Computed values

Calculations on PdTiO4 (Cmmm) (at 600 K) with r²SCAN yield a phonon frequency at which cumulative κ_lat reaches 50% of the total of 125 cm⁻¹ and a phonon frequency at which cumulative κ_lat reaches 90% of the total of 304 cm⁻¹. With r²SCAN, we obtain for Si4Y5 (P2_1/c) an rms displacement u_rms of Y along [100] at T = 298 K of 0.083 angstrom, a u_rms(Y) along b at 298 K of 0.083 angstrom, an rms displacement of Y along c at 298 K of 0.085 angstrom, an rms displacement u_rms of Si along [100] at T = 298 K of 0.086 angstrom, a u_rms(Si) along b at 298 K of 0.087 angstrom and an rms displacement of Si along c at 298 K of 0.089 angstrom. Calculations on Cd2Si2AsP3 (C2) with r²SCAN yield a dimensionless Fröhlich coupling strength for electrons of 0.238, an electron polaron binding energy Ep of 8.9 meV, a m*_pol (electron) of 0.36 m₀, a hole Fröhlich coupling constant of 0.228, a polaron binding energy for holes of 8.4 meV and a m* (hole polaron) of 0.30 m₀. With r2SCAN+SOC, we obtain for holes in C18H15AgN4O4 (P-1) (remark: The holes are so heavy that they may hop rather than move in bands, which the calculation assumes) an absolute Seebeck coefficient S(T = 900 K) at doping level N = 1e+18 cm⁻³ of 728 μV K⁻¹, an absolute Seebeck coefficient S(T = 900 K) at doping level N = 1e+19 cm⁻³ of 529 μV K⁻¹, an absolute Seebeck coefficient S(T = 900 K) at doping level N = 1e+20 cm⁻³ of 329 μV K⁻¹ and an absolute Seebeck coefficient S(T = 900 K) at doping level N = 1e+21 cm⁻³ of 115 μV K⁻¹. With r²SCAN, we obtain for GeHf3 (P4_2/n) (temp. 600 K) a phonon frequency at which cumulative κ_lat reaches 50% of the total of 37 cm⁻¹ and a phonon frequency at which cumulative κ_lat reaches 90% of the total of 94 cm⁻¹. Calculations on CuGaSTe (Cc) with r²SCAN yield a dimensionless Fröhlich coupling strength for electrons of 0.152, an electron polaron binding energy Ep of 5.0 meV, a m*_pol (electron) of 0.13 m₀, a hole Fröhlich coupling constant of 0.283, a polaron binding energy for holes of 9.5 meV and an average longitudinal optical (LO) phonon energy of 33 meV. With r²SCAN, we obtain for BaH3N3NaO6P3 (C2/m) an rms vibrational amplitude of sodium along a single axis at T = 0 K of 0.074 angstrom, an rms vibrational amplitude of barium along a single axis at T = 0 K of 0.038 angstrom, an rms vibrational amplitude of phosphorus along a single axis at T = 0 K of 0.045 angstrom, an rms vibrational amplitude of oxygen along a single axis at T = 0 K of 0.064 angstrom, an rms vibrational amplitude of nitrogen along a single axis at T = 0 K of 0.058 angstrom and an rms vibrational amplitude of hydrogen along a single axis at T = 0 K of 0.139 angstrom. With r²SCAN, we obtain for MgO6PdTe (P-31c) (temp. 300 K) a 100 × F_cubic/F_harmonic at classical thermal displacements of 12, a 4ph percentage of the scattering rate of heat-carrying modes of 4 and a coherences' conductivity κC as a percentage of total lattice thermal conductivity of 2. With r2SCAN+rVV10, we obtain for AsSe3Tl3 (R3m) an upper limit of the phonon spectrum of 248 cm⁻¹, a highest long-wavelength LO phonon frequency ωLO of 246 cm⁻¹, an average phonon frequency of 90 cm⁻¹, a ΘD from the first moment of the phonon DOS of 172 K, a widest gap in the phonon density of states of 91 cm⁻¹ and a zero-point vibrational energy of 16.7 meV atom⁻¹. Calculations on electrons in Sr3Ta2O8 (R-3m) with HSE06+SOC yield an absolute Seebeck coefficient S(T = 600 K) at doping level N = 1e+18 cm⁻³ of -476 μV K⁻¹, an absolute Seebeck coefficient S(T = 600 K) at doping level N = 1e+19 cm⁻³ of -281 μV K⁻¹ and an absolute Seebeck coefficient S(T = 600 K) at doping level N = 1e+20 cm⁻³ of -111 μV K⁻¹. Calculations on LiNdTiO4 (P4/nmm) with r²SCAN yield an εs of 22. Calculations on GeHgS (P3m1) with HSE06+SOC yield an undoped Seebeck coefficient at 600 K in the density-of-states scattering model of -752 μV K⁻¹ and an undoped Seebeck coefficient at 900 K in the density-of-states scattering model of -513 μV K⁻¹.